Simulation summary

With r2SCAN+D3(BJ)-ATM, we obtain for CuGaC4PN3 [R3m] (remark: doubtful) a mh* (harmonic average over directions) of 3.121 m_0.